Calculated properties

r2SCAN meta-GGA gives Be4CsSb3 [P4/mmm] (using the CsBe4As3 cell parameters) a mean NN distance of 2.526 Å and an average distance from the Sb site to its first coordination shell of 2.418 Å. r2SCAN meta-GGA predicts that Ga8As3Sb5 [P3m1] (+1.5% shear strain between [11-20] and [1-100]) has a mean NN distance of 2.545 Å, a minimum first-shell distance around Sb of 2.603 Å and a maximum first-shell Sb–neighbour separation r_max of 2.673 Å. r2SCAN meta-GGA predicts that Si5C3 [P-4m2] (using the Ge5C3 cell parameters) has a mean NN distance of 2.096 Å and an average distance from the Si site to its first coordination shell of 2.240 Å. r2SCAN meta-GGA predicts that PtRu7 [Fmm2] (uniaxial [010] strain of +2%, laterally clamped) has a mean NN distance of 2.678 Å, a minimum first-shell distance around Ru of 2.670 Å and a maximum first-shell Ru–neighbour separation r_max of 2.735 Å.